At the rVV10 level, tetragonal Mn₃CoNi₄Al₈ (I4/mmm) shows a volume of 12 A^3/atom.
According to DFT (LDA), a (010) film of MgSiPAs (about 8 Å thick ({110} on the underlying tetragonal axes), with Bi for the outermost As) has a valence band maximum below the vacuum level of 5.0 eV.
According to GAM, the (001) surface of Pt6AuCu5 (Immm) (11.6 Å film) (remark: doubtful: it includes the strain energy of another functional's geometry) has a specific surface energy of 1.6 J/m^2.
According to DFT-HSE06, tetragonal GaGe₂Bi (I4̄2d) has a computed electronic band gap of 0.0 eV.
At the DFT-HSE06 level, a neutral carbon self-interstitial in rhombohedral LiScC₂O₆ (R3̄) (30-atom cell, from the pure elements) shows a formation energy E_f of 4.6 eV.
At the HSE12 level, a (100) film of CaAu2In2 (about 9 Å thick (on the ordered crystal's own axes), with Sn for the outermost In) shows a work function of 4.2 eV.
At the PBEsol+DMFT level, P substituting for S (site 2 of 4) in NbWV2S8 (Imm2) (1 in 16) shows a long-time d-shell moment in the paramagnet (maximum over sites) of 0.352 μ_B and a highest instantaneous on-site magnetic moment of the d electrons of 1.847 μ_B.
According to LDA+U, the (100) face of tetragonal zirconium titanate (ZrTiO₄) (P4̄2₁m) (7.1 Å film) has a valence band maximum below the vacuum level of 7.7 eV.
According to DFT-r2SCAN, a lutetium substitutional on lanthanum in rhombohedral perovskite LaCuO₃ (1 in 8) has an a of 5.437 Å, a lattice parameter c of 13.30 Å, an average distance from the dopant site to its 9 nearest neighbors of 2.497 Å and a change in average atomic volume of -0.511 %.
At the DFT-PBEsol level, Hf3RhCo2Al3 (P31m) shows a N(E) within ~0.4 eV of E_F of 0.664 states/eV per atom.
At the DFT-r2SCAN level, the (10-10) surface of Zr3PtCu2Al3 (P-62m) (17.0 Å film) shows a work function of 3.3 eV.
At the HSE12 level, the hexagonal PtPd(112̄0) surface (P6̄m2) (9.5 Å film) (remark: doubtful) shows a N(E) within ~0.2 eV of E_F of 0.942 states/eV per atom.